| Compound | Case | Method | Remark | Shortest edge of the pseudocubic cell [Å] | Middle edge of the pseudocubic cell [Å] | Longest edge of the pseudocubic cell [Å] |
|---|---|---|---|---|---|---|
| m-phase HfO2 (P21/c) containing scandium at 3.12% and vanadium at 3.12% of all cations | cell and ions relaxed to zero stress, single Hf30ScVO64 SQS cell | r2SCAN meta-GGA | not checked against measurements | 5.107 | 5.159 | 5.307 |
| orthorhombic antipolar HfO2 (space group No. 61, Pbca) containing barium on 6.25% of its cation sites and charge-balancing oxygen vacancies on 3.12% of its O sites | on a (001) polar-phase template at +2% epitaxial strain, in its own energetically favored orientation, one Hf30Ba2O62 quasirandom configuration | DFT (PBEsol) | not checked against measurements | 4.937 | 5.117 | 5.379 |
| tetragonal polymorph of Hf0.25Zr0.75O2 (P42/nmc) with silicon replacing 6.25% of the host cations | cell and ions relaxed to zero stress, single Zr23Hf7Si2O64 SQS cell | r2SCAN+rVV10 | not checked against measurements | 5.052 | 5.064 | 5.207 |
| tetragonal (P42/nmc) Hf0.5Zr0.5O2 with Y on 3.12% of the cation sites and F on 1.56% of the anion sites | stress-free, one quasi-random Zr16Hf15YO63F cell | HSE06 hybrid DFT | not checked against measurements | 5.078 | 5.078 | 5.205 |
| tetragonal (P42/nmc) Hf0.5Zr0.5O2 with La on 9.38% of the cation sites and V on 9.38% of the cation sites | stress-free, one quasi-random Hf13Zr13La3V3O64 cell | HSE06 hybrid DFT | not checked against measurements; the tetragonal cell is distorted, and is tetragonal only on average | 5.130 | 5.158 | 5.237 |
| polar orthorhombic (Pca21) HfO2 with Nd on 6.25% of the cation sites and compensating vacancies on 1.56% of the O sites | clamped to the polar phase's (111) plane at 0% biaxial strain, in its own lowest orientation, one quasi-random Hf30Nd2O63 cell | r2SCAN meta-GGA | not checked against measurements | 5.057 | 5.104 | 5.270 |
| non-polar Pbcn phase of Hf0.5Zr0.5O2 with 6.25% of the cations replaced by Ba and 6.25% by W | cell and ions relaxed to zero stress, single Hf14Zr14Ba2W2O64 SQS cell | r2SCAN+rVV10 | not checked against measurements | 5.017 | 5.170 | 5.632 |
| tetragonal (P42/nmc) HfO2 with La on 3.12% of the cation sites, Y on 3.12% of the cation sites and compensating vacancies on 1.56% of the O sites | stress-free, one quasi-random Hf30LaYO63 cell | DFT (PBEsol) | not checked against measurements; the tetragonal cell is distorted, and is tetragonal only on average | 5.088 | 5.089 | 5.163 |
| m-phase HfO2 (P21/c) containing calcium at 3.12% and molybdenum at 3.12% of all cations | cell and ions relaxed to zero stress, single Hf30CaMoO64 SQS cell | r2SCAN+rVV10 | not checked against measurements | 5.093 | 5.189 | 5.254 |
| aluminum and hydrogen co-doped monoclinic HfO2 (P21/c) with cation-site and anion-site dopant fractions of 6.25% and 3.12% respectively | cell and ions relaxed to zero stress, single Hf30Al2O62H2 SQS cell | r2SCAN+rVV10 | not checked against measurements | 5.097 | 5.139 | 5.256 |
| polar orthorhombic (Pca21) ZrO2 with La on 6.25% of the cation sites and compensating vacancies on 1.56% of the O sites | clamped to the polar phase's (111) plane at +3% biaxial strain, in its own lowest orientation, one quasi-random Zr30La2O63 cell | r2SCAN+rVV10 | not checked against measurements | 5.151 | 5.217 | 5.303 |
| m-phase HfO2 (P21/c) containing strontium at 3.12% and molybdenum at 3.12% of all cations | cell and ions relaxed to zero stress, single Hf30SrMoO64 SQS cell | DFT-LDA | not checked against measurements | 5.060 | 5.155 | 5.209 |
| tetragonal (P42/nmc) Hf0.5Zr0.5O2 with Zn on 6.25% of the cation sites and W on 6.25% of the cation sites | stress-free, one quasi-random Hf14Zr14Zn2W2O64 cell | DFT-LDA | not checked against measurements | 5.009 | 5.014 | 5.149 |
| substoichiometric polar Pca2_1 Hf0.5Zr0.5O2 with uncompensated oxygen vacancies occupying 3.12% of the O sublattice | on a (001) polar-phase template at -2% epitaxial strain, in its own energetically favored orientation, one Hf16Zr16O62 quasirandom configuration | DFT (PBEsol) | not checked against measurements | 4.935 | 5.134 | 5.251 |
| antipolar orthorhombic Pbca HfO2 with cation fractions of 6.25% strontium and 12.5% niobium | cell and ions relaxed to zero stress, single Hf26Nb4Sr2O64 SQS cell | DFT (PBEsol) | not checked against measurements | 5.007 | 5.066 | 5.235 |
| tetragonal (P42/nmc) HfO2 with Ce on 12.5% of the cation sites | clamped to the polar phase's (001) plane at -2% biaxial strain, in its own lowest orientation, one quasi-random Hf28Ce4O64 cell | r2SCAN+rVV10 | not checked against measurements; the tetragonal cell is distorted, and is tetragonal only on average | 4.971 | 5.167 | 5.268 |
| antipolar orthorhombic Pbca ZrO2 with a cerium cation fraction of 12.5% | on a (001) polar-phase template at 0% epitaxial strain, in its own energetically favored orientation, one Zr28Ce4O64 quasirandom configuration | DFT-LDA | not checked against measurements | 5.051 | 5.068 | 5.243 |
| Al-doped polar orthorhombic HfO2 (Pca2₁) with Al on 12.5% of cation sites and charge-compensating vacancies on 3.12% of O sites | on a (111) polar-phase template at 0% epitaxial strain, in its own energetically favored orientation, one Hf28Al4O62 quasirandom configuration | r2SCAN+rVV10 | not checked against measurements | 4.965 | 5.020 | 5.246 |
| monoclinic (P21/c) Hf0.5Zr0.5O2 with Al on 3.12% and Gd on 3.12% of cation sites and compensating vacancies on 1.56% of O sites | cell and ions relaxed to zero stress, single Hf15Zr15AlGdO63 SQS cell | r2SCAN meta-GGA | not checked against measurements | 5.146 | 5.201 | 5.299 |
| antipolar orthorhombic Pbca Hf0.5Zr0.5O2 with 1.56% uncompensated O vacancies on the O sites | on a (111) polar-phase template at +2% epitaxial strain, in its own energetically favored orientation, one Hf16Zr16O63 quasirandom configuration | DFT (PBEsol) | not checked against measurements | 5.061 | 5.087 | 5.278 |
| non-polar Pbcn phase of HfO2 with 3.12% of the cations replaced by Mg and 6.25% by Nb | cell and ions relaxed to zero stress, single Hf29Nb2MgO64 SQS cell | r2SCAN meta-GGA | not checked against measurements | 4.891 | 5.208 | 5.734 |
| Pca2₁ ZrO2 with La on 6.25% and Nb on 6.25% of the cation sites | on a (001) polar-phase template at 0% epitaxial strain, in its own energetically favored orientation, one Zr28La2Nb2O64 quasirandom configuration | DFT (PBEsol) | not checked against measurements | 5.086 | 5.105 | 5.278 |
| Sc-doped polar orthorhombic HfO2 (Pca2₁) with Sc on 6.25% of cation sites and charge-compensating vacancies on 1.56% of O sites | on a (111) polar-phase template at +2% epitaxial strain, in its own energetically favored orientation, one Hf30Sc2O63 quasirandom configuration | DFT (PBEsol) | not checked against measurements | 5.055 | 5.090 | 5.264 |
| monoclinic (P21/c) HfO2 with Sr on 6.25% of the cation sites and W on 6.25% of the cation sites | stress-free, one quasi-random Hf28Sr2W2O64 cell | DFT (PBEsol) | not checked against measurements | 5.125 | 5.203 | 5.284 |